First-principles data

clean AlN(10-10), C atom (in C12H10Co2O6; bonded to O, C and 2 Co) of reacted dicobalt hexacarbonyl tert-butylacetylene (rearranged), coverage 0.59 per nm² by r2SCAN on r2SCAN+rVV10 geometries (remark: other products may be lower; less sure, as electrons probably drifted into a level that the hole pulls down) → Bader charge on C in the core-hole state, including the charge of the hole -0.44 e, number of electrons gained by the adsorbate on core-hole formation from Bader analysis, which overestimates the charge transfer 0.33
bare hexagonal La2O3(0001) surface, surface O atom (bonded to 3 La, and to C of the adsorbate; 0.5 Å above the adsorbate-free surface's top heavy atom) beside intact adsorbed acetic acid, coverage 0.83 per nm² by HSE06 ΔSCF on r2SCAN+rVV10 geometries (remark: its lab check passed, but had no case like this; the substrate's O line converged slowly; at best metastable, as a reacted form is lower; a little less sure, as it converged slowly) → XPS chemical shift of O 1s from the substrate component 2.14 eV
Ti substituting for Al at the coincidence interface of NiAl(110) with N-terminated wurtzite AlN(000-1), one solute atom per 0.93 nm², matched at 8:11 surface cells, rotated by 12.4°, AlN strained by 3.7% and -2.7% by RPBE (remark: the same calculation in r2SCAN missed its lab check; an idealized interface, with no sites tried inside the AlN; the conductor would break within itself first; includes a transfer of charge that parted faces wouldn't have) → change in ideal work of separation per segregant atom, Rice-Wang thermodynamic model, segregant on the AlN fracture surface (negative if embrittling) -2.98 eV
amorphous In-Ga-Zn oxide (In:Ga:Zn = 3:2:1), In atom (bonded to 5 O at 2.06 to 2.17 Å), defect-free, quenched sample 3 by r2SCAN with semicore states (remark: such values missed their lab check, which had only other elements; a learned potential made the glass) → ¹¹⁵In quadrupolar coupling constant C_Q 175 MHz